Simulation summary

transition-state theory on HSE06-D3(BJ)//r2SCAN+rVV10 run on a-Al₂O₃ with a surface OH coverage of 7.2 per nm², reaction SiH3Me → SiH2Me* + H* (SiH3Me = methylsilane), 1.11 nm² supercell, gas pressure 10 Pa (remark: r2SCAN+rVV10 missed its lab check on sticking probabilities; includes a surface proton's move; one patch of a glass that a learned potential made; the slab has a lower form; with estimated vibrations) finished: log10 of the rate constant from the adsorbed state in s⁻¹ at 250 °C = 0.6
transition-state theory on rev-vdW-DF2//r2SCAN+rVV10 run on bare molybdenum(110), reaction [C5H7O2]* + MoO2Cl2 → Cl* + [C5H7O2]MoO2Cl* at a full inhibitor layer of acetylacetone (enol) (bound by Hacac → C5H7O2* + ½ H2; 3.3 per nm²), 1.54 nm² supercell, gas pressure 10 Pa (remark: not checked against measurements; an unconfirmed saddle; the adsorbed precursor is ionized, so this holds only at about one per cell; with estimated vibrations) finished: log10 of the rate constant from the adsorbed state in s⁻¹ at 400 °C = -0.1
transition-state theory on optB88-vdW//r2SCAN+rVV10 run on bare ruthenium(0001), reaction [C3H7O]* + Hf(NMe2)4 → NMe2* + [C3H7O]Hf(NMe2)3 (Hf(NMe2)4 = tetrakis(dimethylamido)hafnium) at a full inhibitor layer of isopropanol (bound by iPrOH → C3H7O* + ½ H2; 3.8 per nm²), less one molecule per cell,, 1.57 nm² supercell, gas pressure 10 Pa (remark: not checked against measurements; from a constrained structure, not a true saddle; the top may be a constrained point on the way into the layer; with estimated vibrations) finished: log10 of the rate constant from the adsorbed state in s⁻¹ at 250 °C = 10.3
transition-state theory on rev-vdW-DF2//r2SCAN+rVV10 run on amorphous SiO2 with 4.1 OH per nm², reaction [C2H3O2]* + WF6 → F* + [C2H3O2]WF5 at a full inhibitor layer of acetic acid (bound by AcOH + OH* → C2H3O2* + H2O; 3.4 per nm²), less one molecule per cell,, 1.45 nm² cell, gas at 10 Pa (remark: not checked against measurements; an unconfirmed saddle; one patch of a glass that a learned potential made; the slab has a lower form; with estimated vibrations) finished: log10 of the rate constant from the adsorbed state in s⁻¹ at 400 °C = 3.9
transition-state theory on optB88-vdW//r2SCAN+rVV10 run on a-InGaZnO₄ with a surface OH coverage of 6.9 per nm², reaction O-[C3H9Si]* + Ru(EtCp)2 → O-Ru(EtCp)* + [C3H9Si]EtCp (Ru(EtCp)2 = bis(ethylcyclopentadienyl)ruthenium) at a full inhibitor layer of (dimethylamino)trimethylsilane (bound by SiMe3(NMe2) + H* → SiC3H9* + C2H7N; 3.4 per nm²), less one molecule per cell,, 1.16 nm² supercell, gas pressure 10 Pa (remark: not checked against measurements; from a constrained structure, not a true saddle; one patch of a glass that a learned potential made; the slab has a lower form; with estimated vibrations) finished: log10 of the rate constant from the adsorbed state in s⁻¹ at 250 °C = -42.3
transition-state theory on HSE06-D3(BJ)//r2SCAN+rVV10 run on amorphous Si₃N₄ with surface densities of 4.3 NH₂ and 4.3 NH per nm², reaction [C4H7O2]* + MoCl5 → Cl* + [C4H7O2]MoCl4 at a full inhibitor layer of butanoic acid (bound by nPrCOOH + NH2* → C4H7O2* + NH3; 4.3 per nm²), 1.16 nm² supercell, gas pressure 10 Pa (remark: not checked against measurements; a structure isn't fully relaxed; from a constrained structure, not a true saddle; its edge-sharing tetrahedra may be unusually reactive; its electronic state is in doubt; one patch of a glass that a learned potential made; other bonds change too; the slab has a lower form; with estimated vibrations) finished: log10 of the rate constant from the adsorbed state in s⁻¹ at 400 °C = -21.3
transition-state theory on rev-vdW-DF2//r2SCAN+rVV10 run on OH-terminated a-WO₃ (4.1 OH/nm²) as a model for tungsten native oxide, reaction Ru(tmm)(CO)3 → Ru(tmm)(CO)2* + CO (Ru(tmm)(CO)3 = tricarbonyl(trimethylenemethane)ruthenium), 1.46 nm² supercell, gas pressure 10 Pa (remark: this method missed its lab check on sticking probabilities; one patch of a glass that a learned potential made; with estimated vibrations) finished: log10 of the rate constant from the adsorbed state in s⁻¹ at 250 °C = -2.8
transition-state theory on rev-vdW-DF2//r2SCAN+rVV10 run on amorphous HfO2 with 6.7 OH per nm², reaction O-H* + Hf(NMe2)4 → O-Hf(NMe2)3* + HNMe2 (Hf(NMe2)4 = tetrakis(dimethylamido)hafnium) at a full inhibitor layer of benzenethiol (bound by PhSH + OH* → C6H5S* + H2O; 4.2 per nm²), 1.19 nm² cell, gas at 10 Pa (remark: not checked against measurements; from a constrained structure, not a true saddle; one patch of a glass that a learned potential made; with estimated vibrations) finished: log10 of the rate constant from the adsorbed state in s⁻¹ at 250 °C = -20.5
transition-state theory on ωB97M-V//r2SCAN+rVV10 run on amorphous Si₂N₂O slab bearing NH₂ (1.7 nm⁻²), OH (3.4 nm⁻²) and NH (3.4 nm⁻²), reaction Hf(NMe2)4 → HfC8H24N4(H)* (in which the surface's O-H bond parts, with what it took from the surface in brackets; Hf(NMe2)4 = tetrakis(dimethylamido)hafnium), 1.18 nm² supercell, gas pressure 10 Pa (remark: r2SCAN+rVV10 missed its lab check on sticking probabilities; crowded by its periodic images; from a constrained structure, not a true saddle; its edge-sharing tetrahedra may be unusually reactive; one patch of a glass that a learned potential made; the adsorbed molecule has a nearly broken bond; the slab has a lower form; with estimated vibrations) finished: log10 of the rate constant from the adsorbed state in s⁻¹ at 250 °C = 11.1
transition-state theory on optB88-vdW//r2SCAN+rVV10 run on bare tungsten(110), reaction Hf(NEtMe)4 → C12H31HfN4* + H* (by C-H scission; Hf(NEtMe)4 = tetrakis(ethylmethylamido)hafnium) at a full inhibitor layer of butylphosphonic acid (bound by BuPO3H2 → PC4H10O3* + ½ H2; 5.4 per nm²), 1.48 nm² supercell, gas pressure 10 Pa (remark: not checked against measurements; from a constrained structure, not a true saddle; with estimated vibrations) finished: log10 of the rate constant from the adsorbed state in s⁻¹ at 250 °C = -67.9
transition-state theory on optB88-vdW//r2SCAN+rVV10 run on bare platinum(111), reaction [C6H15O3Si]* + Ru(tmm)(CO)3 → [C6H15O3Si]Ru(tmm)(CO)2* + CO (Ru(tmm)(CO)3 = tricarbonyl(trimethylenemethane)ruthenium) at a full inhibitor layer of trimethoxy(propyl)silane (bound by Si(nPr)(OMe)3 → SiC6H15O3* + ½ H2; 1.8 per nm²), 1.67 nm² supercell, gas pressure 10 Pa (remark: not checked against measurements; an unconfirmed saddle; with estimated vibrations) finished: log10 of the rate constant from the adsorbed state in s⁻¹ at 250 °C = -4.7
transition-state theory on rev-vdW-DF2//r2SCAN+rVV10 run on bare NiSi(010) slab cut from the Pnma cell with b as its shortest edge, reaction BuSH → C4H9S* + H* (by C-H scission; BuSH = butanethiol), 1.13 nm² supercell, gas pressure 10 Pa (remark: this method missed its lab check on sticking probabilities; the slab has a lower form; with estimated vibrations) finished: log10 of the rate constant from the adsorbed state in s⁻¹ at 250 °C = 3.3
transition-state theory on rev-vdW-DF2//r2SCAN+rVV10 run on bare Cu(111), reaction Si2Cl6 → Si2Cl5* + Cl* at a full inhibitor layer of butanethiol (bound by BuSH → C4H9S* + ½ H2; 6.1 per nm²), less one molecule per cell,, 1.48 nm² cell, gas at 10 Pa (remark: not checked against measurements; the inhibitors move aside, over an unknown barrier; with estimated vibrations) finished: log10 of the rate constant from the adsorbed state in s⁻¹ at 400 °C = -1.8
transition-state theory on HSE06-D3(BJ)//r2SCAN+rVV10 run on m-ZrO₂(1̄11) hydroxylated with 4.5 bridging OH nm⁻², reaction [C6H6N]* + Hf(NMe2)4 → NMe2* + [C6H6N]Hf(NMe2)3* (Hf(NMe2)4 = tetrakis(dimethylamido)hafnium) at a full inhibitor layer of aniline (bound by aniline + OH* → C6H6N* + H2O; 2.3 per nm²), 1.33 nm² supercell, gas pressure 10 Pa (remark: not checked against measurements; from a constrained structure, not a true saddle; the top may be a constrained point on the way into the layer; with estimated vibrations) finished: log10 of the rate constant from the adsorbed state in s⁻¹ at 250 °C = 2.4
transition-state theory on rev-vdW-DF2//r2SCAN+rVV10 run on Cu native-oxide surrogate, Cu₂O(100) with 5.6 bridging OH per square nanometer, reaction Hf(NO3)4 → Hf(NO3)3* + NO3*, 1.43 nm² supercell, gas pressure 10 Pa (remark: this method missed its lab check on sticking probabilities; with estimated vibrations) finished: log10 of the rate constant from the adsorbed state in s⁻¹ at 250 °C = 0.6
transition-state theory on optB88-vdW//r2SCAN+rVV10 run on amorphous TiO2 with 4.1 OH per nm², reaction O-H* + Ru(EtCp)2 → O-Ru(EtCp)* + EtCpH (Ru(EtCp)2 = bis(ethylcyclopentadienyl)ruthenium) at a full inhibitor layer of butanethiol (bound by BuSH + OH* → C4H9S* + H2O; 2.7 per nm²), 1.46 nm² cell, gas at 10 Pa (remark: not checked against measurements; an unconfirmed saddle; one patch of a glass that a learned potential made; with estimated vibrations) finished: log10 of the rate constant from the adsorbed state in s⁻¹ at 250 °C = -9.1